Simulation summary

MgSe (space group P4<sub>2</sub>/mnm), +1.6% biaxial strain in (100), no Poisson relaxation by PBEsol+D4 -> total (electronic + ionic) dielectric constant 7.2
Ti<sub>3</sub>HfAl<sub>2</sub>C<sub>2</sub> (space group P3m1) by PBEsol (remark: without LO-TO splitting) -> ω<sub>max</sub>(Γ) 650 1/cm
Ca<sub>4</sub>Sc<sub>2</sub>Ga<sub>4</sub>O<sub>13</sub> (space group I-42m) by AM05 -> calculated energy band gap 3.48 eV
In<sub>2</sub>GaP<sub>3</sub> (space group Cmc2<sub>1</sub>) by GFN1-xTB (tight binding) -> G<sub>Hill</sub> 30.49 GPa, Young's modulus (Voigt–Reuss–Hill average) 80.06 GPa, Poisson's ratio from the Hill-averaged bulk and shear moduli 0.313, empirical-model Hv 4.604 GPa, polycrystalline longitudinal elastic wave velocity v<sub>l</sub> 5.059 km/s, v<sub>t</sub> (polycrystal) 2.641 km/s
Zr<sub>2</sub>Cu<sub>3</sub>In<sub>2</sub> (space group R-3m) by LDA (remark: doubtful: it includes the strain energy of another functional's geometry) -> formation energy per atom -0.05 eV per atom
wurtzite GaN (space group P6<sub>3</sub>mc), sheared by +1.5% between the [0001] and [1-100] axes by PBEsol on HSE06 bands + spin-orbit coupling -> one-third of the trace of the electron mobility tensor at 300 K 1765 cm²/Vs, Tr(μ<sub>h</sub>)/3 at T = 300 K 80.73 cm²/Vs; vs expt.: unstrained GaN (P63mc): hole mobility = 0.001 m²/(V s) (298 K, low field); unstrained GaN (wurtzite, P63mc): electron mobility = 1200 cm²/(V s)
GaB<sub>2</sub>As<sub>2</sub>Sb (space group P3m1) by r2SCAN -> calculated minimum vertical band gap 0.535 eV
Ba4RhAsBrCl (space group P2/m), +2% uniaxial strain along [010] by r2SCAN -> longest Rh–neighbour distance in the first coordination sphere 3.146 Å, average transverse strain -0.604 %
TiHfNiAu (space group P4mm) by PBEsol -> K<sub>0</sub> 155 GPa
PbSi<sub>3</sub>CGe<sub>3</sub> (space group Pmm2) by r2SCAN (remark: without LO-TO splitting) -> ω<sub>max</sub>(Γ) 749 1/cm
YAl<sub>3</sub>O<sub>6</sub> (space group R-3) by MACE-MPA-0 (machine-learned potential) -> average volume per atom 10.8 Å3/atom
NaZnSeH (space group R-3m), +0.75% biaxial strain parallel to (11-20) by PET-OMAD-S (machine-learned potential) -> average volume per atom 18.3 Å3/atom